Computed values

4H-silicon carbide, C self-interstitial, 4H polytype, charge -1, spin 1/2, about Cs symmetry, nucleus: C with 1 C at 1.43 Å and 2 Si at 1.78 Å, with the most spin / hybrid DFT (HSE06) / principal ¹³C hyperfine coupling constant of smallest magnitude: -0.97 MHz / principal ¹³C hyperfine coupling constant of intermediate magnitude: -2.25 MHz / largest-magnitude principal value of the ¹³C hyperfine tensor: 173 MHz / core spin-polarisation contribution to the ¹³C Fermi contact term: -67.9 MHz